{"formula": "NbCo2Cu", "sg": "Fm-3m", "case": "-0.75% biaxial strain in the (001) plane", "xc": "r²SCAN", "mass density [g/cm³]": 9.370, "mean nearest-neighbour distance [angstrom]": 2.509, "minimum first-shell coordination distance d_min of Nb [angstrom]": 2.509, "first-shell Nb bond distance (max.) [angstrom]": 2.509, "out-of-plane strain ε⊥ for the (001) orientation [%]": 1.309}
{"formula": "HfCuCd", "sg": "P4/nmm, no. 129", "xc": "r²SCAN", "mass density [g/cm³]": 10.57, "mean nearest-neighbour distance [angstrom]": 2.691, "unit-cell parameter a [angstrom]": 4.176, "lattice parameter c [angstrom]": 6.383, "mean bond length between the Cd site and its 9 nearest neighbours [angstrom]": 2.810}
{"formula": "BaSr2MgTe4", "sg": "Cmmm, no. 65", "xc": "r²SCAN", "mass density [g/cm³]": 4.866, "mean nearest-neighbour distance [angstrom]": 3.214, "unit-cell parameter a [angstrom]": 9.363, "lattice constant b [angstrom]": 13.24, "lattice parameter c [angstrom]": 4.666, "mean bond length between the Mg site and its 6 nearest neighbours [angstrom]": 3.119}
{"formula": "ordered MgS0.5Se0.5", "sg": "R-3m, no. 166", "xc": "GGA-PBEsol", "mass density [g/cm³]": 3.527, "mean nearest-neighbour distance [angstrom]": 2.641, "unit-cell parameter a [angstrom]": 3.759, "lattice parameter c [angstrom]": 18.42, "mean bond length between the Mg site and its 6 nearest neighbours [angstrom]": 2.659}
{"formula": "W2IrNiCu2Al2", "sg": "P-4m2, no. 115", "xc": "r²SCAN", "mass density [g/cm³]": 12.30, "mean nearest-neighbour distance [angstrom]": 2.580, "unit-cell parameter a [angstrom]": 4.085, "lattice parameter c [angstrom]": 6.468, "mean bond length between the W site and its 14 nearest neighbours [angstrom]": 2.776}
{"formula": "Cs2MnCl4Br2", "sg": "I4/mmm, no. 139", "xc": "HSE", "mass density [g/cm³]": 3.453, "mean nearest-neighbour distance [angstrom]": 2.651, "unit-cell parameter a [angstrom]": 7.597, "lattice parameter c [angstrom]": 10.37, "mean bond length between the Cs site and its 12 nearest neighbours [angstrom]": 3.770}
{"formula": "BaIn2", "sg": "P6/mmm, no. 191", "xc": "GGA-PBEsol", "mass density [g/cm³]": 5.887, "mean nearest-neighbour distance [angstrom]": 3.136, "unit-cell parameter a [angstrom]": 4.882, "lattice parameter c [angstrom]": 5.015, "mean bond length between the In site and its 3 nearest neighbours [angstrom]": 2.818}
{"formula": "Cd3SnTe4", "sg": "R-3m, no. 166", "xc": "r²SCAN", "mass density [g/cm³]": 6.923, "mean nearest-neighbour distance [angstrom]": 3.052, "unit-cell parameter a [angstrom]": 4.345, "lattice parameter c [angstrom]": 42.52, "mean bond length between the Cd site and its 6 nearest neighbours [angstrom]": 3.052}
{"formula": "NbSnSeTe3", "sg": "P3m1, no. 156", "xc": "r2SCAN+rVV10", "mass density [g/cm³]": 6.658, "mean nearest-neighbour distance [angstrom]": 2.855, "unit-cell parameter a [angstrom]": 3.655, "lattice parameter c [angstrom]": 14.52, "mean bond length between the Sn site and its 6 nearest neighbours [angstrom]": 3.027}
{"formula": "SrRh2Ge2", "sg": "I4/mmm, no. 139", "xc": "r²SCAN", "mass density [g/cm³]": 7.631, "mean nearest-neighbour distance [angstrom]": 2.617, "unit-cell parameter a [angstrom]": 4.191, "lattice parameter c [angstrom]": 10.87, "mean bond length between the Rh site and its 4 nearest neighbours [angstrom]": 2.447, "observed": "a = 4.193, c = 10.724 Å (ThCr2Si2 type, X-ray powder diffraction)"}
{"formula": "IrAlCu6", "sg": "P4/mmm, no. 123", "xc": "r²SCAN", "mass density [g/cm³]": 10.25, "mean nearest-neighbour distance [angstrom]": 2.534, "unit-cell parameter a [angstrom]": 3.777, "lattice parameter c [angstrom]": 6.817, "mean bond length between the Al site and its 12 nearest neighbours [angstrom]": 2.572}
{"formula": "ordered In0.5Ga0.5Sb", "sg": "Pmn21, no. 31", "xc": "r²SCAN", "mass density [g/cm³]": 5.568, "mean nearest-neighbour distance [angstrom]": 2.699, "unit-cell parameter a [angstrom]": 4.467, "lattice constant b [angstrom]": 7.773, "lattice parameter c [angstrom]": 7.354, "mean bond length between the Sb site and its 4 nearest neighbours [angstrom]": 2.750}
{"formula": "Cu2CdZnO4", "sg": "I-42m", "xc": "GGA-PBEsol", "mass density [g/cm³]": 6.981, "mean nearest-neighbour distance [angstrom]": 1.988, "unit-cell parameter a [angstrom]": 5.320, "lattice parameter c [angstrom]": 6.201, "mean bond length between the Cu site and its 4 nearest neighbours [angstrom]": 1.937}
{"formula": "BiInTe2", "sg": "R-3m", "xc": "r²SCAN", "mass density [g/cm³]": 7.130, "mean nearest-neighbour distance [angstrom]": 3.209, "unit-cell parameter a [angstrom]": 4.550, "lattice parameter c [angstrom]": 22.56, "mean bond length between the Bi site and its 6 nearest neighbours [angstrom]": 3.188}
{"formula": "B1 MgO", "case": "ε_biax = +3.6% in the (110) plane", "xc": "r²SCAN", "mass density [g/cm³]": 3.420, "mean nearest-neighbour distance [angstrom]": 2.123, "minimum first-shell coordination distance d_min of Mg [angstrom]": 2.123, "first-shell Mg bond distance (max.) [angstrom]": 2.173, "out-of-plane strain ε⊥ for the (110) orientation [%]": -1.197, "observed": "unstrained MgO (periclase, Fm-3m): density = 3.58 g/cm³ (298 K)"}
{"formula": "Mg4STeSe2", "sg": "Amm2, no. 38", "xc": "HSE", "mass density [g/cm³]": 3.176, "mean nearest-neighbour distance [angstrom]": 2.545, "unit-cell parameter a [angstrom]": 4.245, "lattice constant b [angstrom]": 8.513, "lattice parameter c [angstrom]": 12.00, "Te–neighbour distance averaged over the 4 closest atoms [angstrom]": 2.722}
{"formula": "Ta2ZrSi3C6", "sg": "P3m1, no. 156", "xc": "r²SCAN", "mass density [g/cm³]": 6.703, "mean nearest-neighbour distance [angstrom]": 1.973, "unit-cell parameter a [angstrom]": 3.244, "lattice parameter c [angstrom]": 16.56, "mean bond length between the Zr site and its 4 nearest neighbours [angstrom]": 2.153}
{"formula": "LaScInN3", "sg": "P2/m, no. 10", "xc": "HSE", "mass density [g/cm³]": 6.646, "mean nearest-neighbour distance [angstrom]": 2.326, "unit-cell parameter a [angstrom]": 6.038, "lattice constant b [angstrom]": 3.435, "lattice parameter c [angstrom]": 8.209, "angle between the a and c axes of the conventional cell [°]": 90.44}
{"formula": "IrPtCu2Al4", "sg": "Cmm2, no. 35", "xc": "r²SCAN", "mass density [g/cm³]": 9.537, "mean nearest-neighbour distance [angstrom]": 2.565, "unit-cell parameter a [angstrom]": 5.242, "lattice constant b [angstrom]": 7.868, "lattice parameter c [angstrom]": 5.255, "mean bond length between the Pt site and its 14 nearest neighbours [angstrom]": 2.794}
{"formula": "WNbSi", "sg": "Pmmn, no. 59", "xc": "r²SCAN", "mass density [g/cm³]": 10.72, "mean nearest-neighbour distance [angstrom]": 2.587, "unit-cell parameter a [angstrom]": 3.280, "lattice constant b [angstrom]": 4.151, "lattice parameter c [angstrom]": 6.937, "mean bond length between the Nb site and its 7 nearest neighbours [angstrom]": 2.730}
{"formula": "NbRh2", "sg": "Fd-3m, no. 227", "xc": "r²SCAN", "mass density [g/cm³]": 10.71, "mean nearest-neighbour distance [angstrom]": 2.685, "unit-cell parameter a [angstrom]": 7.182, "mean bond length between the Rh site and its 6 nearest neighbours [angstrom]": 2.539}
{"formula": "BaO2", "sg": "Immm, no. 71", "xc": "HSE", "mass density [g/cm³]": 5.127, "mean nearest-neighbour distance [angstrom]": 1.884, "unit-cell parameter a [angstrom]": 4.455, "lattice constant b [angstrom]": 4.706, "lattice parameter c [angstrom]": 5.232, "mean bond length between the Ba site and its 8 nearest neighbours [angstrom]": 2.735, "observed": "BaO2 (tetragonal, I4/mmm): density = 5.43 g/cm³"}
{"formula": "RbAcSe2", "sg": "P63/mmc, no. 194", "xc": "r²SCAN", "mass density [g/cm³]": 5.320, "mean nearest-neighbour distance [angstrom]": 3.237, "unit-cell parameter a [angstrom]": 4.592, "lattice parameter c [angstrom]": 16.09, "mean bond length between the Se site and its 6 nearest neighbours [angstrom]": 3.338}
{"formula": "YGaSe3", "sg": "R3m", "xc": "rev-vdW-DF2", "mass density [g/cm³]": 4.991, "mean nearest-neighbour distance [angstrom]": 2.554, "unit-cell parameter a [angstrom]": 4.015, "lattice parameter c [angstrom]": 28.29, "mean bond length between the Ga site and its 4 nearest neighbours [angstrom]": 2.488}
{"formula": "rhombohedral Ir3Te8", "xc": "r²SCAN", "mass density [g/cm³]": 9.668, "mean nearest-neighbour distance [angstrom]": 2.672, "unit-cell parameter a [angstrom]": 9.257, "lattice parameter c [angstrom]": 11.09, "mean first-shell distance at the Te site [angstrom]": 2.745}
{"formula": "InAlBP3", "sg": "P3m1, no. 156", "xc": "r²SCAN", "mass density [g/cm³]": 3.539, "mean nearest-neighbour distance [angstrom]": 2.214, "unit-cell parameter a [angstrom]": 3.750, "lattice parameter c [angstrom]": 9.462, "mean first-shell distance at the P site [angstrom]": 2.325}
{"formula": "Zr4Rh4Bi3Sb", "sg": "P-43m, no. 215", "xc": "r²SCAN", "mass density [g/cm³]": 9.759, "mean nearest-neighbour distance [angstrom]": 2.749, "unit-cell parameter a [angstrom]": 6.379, "Sb–neighbour distance averaged over the 4 closest atoms [angstrom]": 2.723, "Bi–neighbour distance averaged over the 4 closest atoms [angstrom]": 2.775}
{"formula": "Hg2Ge2P3Sb", "sg": "C2", "xc": "r²SCAN", "mass density [g/cm³]": 6.455, "mean nearest-neighbour distance [angstrom]": 2.433, "unit-cell parameter a [angstrom]": 12.61, "lattice constant b [angstrom]": 5.865, "lattice parameter c [angstrom]": 5.933, "angle between the a and c axes of the conventional cell [°]": 116.8}
{"formula": "MoNi3", "sg": "P63/mmc, no. 194", "xc": "r²SCAN", "mass density [g/cm³]": 9.751, "mean nearest-neighbour distance [angstrom]": 2.512, "unit-cell parameter a [angstrom]": 5.028, "lattice parameter c [angstrom]": 4.232, "mean bond length between the Ni site and its 12 nearest neighbours [angstrom]": 2.540}
{"formula": "Au2HgSiS3Te", "sg": "Cm", "xc": "HSE", "mass density [g/cm³]": 6.639, "mean nearest-neighbour distance [angstrom]": 2.298, "unit-cell parameter a [angstrom]": 9.476, "lattice constant b [angstrom]": 7.638, "lattice parameter c [angstrom]": 7.274, "angle between the a and c axes of the conventional cell [°]": 126.5}
{"formula": "TiNiCuAl", "sg": "F-43m, no. 216", "case": "ε_biax = -1% in the (001) plane", "xc": "r²SCAN", "mass density [g/cm³]": 6.388, "mean nearest-neighbour distance [angstrom]": 2.553, "minimum first-shell coordination distance d_min of Cu [angstrom]": 2.553, "first-shell Cu bond distance (max.) [angstrom]": 2.553, "out-of-plane strain ε⊥ for the (001) orientation [%]": 1.367}
{"formula": "Ti2ZrMo2", "sg": "R-3m, no. 166", "xc": "r²SCAN", "mass density [g/cm³]": 7.223, "mean nearest-neighbour distance [angstrom]": 2.675, "unit-cell parameter a [angstrom]": 4.588, "lattice parameter c [angstrom]": 14.33, "mean bond length between the Zr site and its 14 nearest neighbours [angstrom]": 3.026}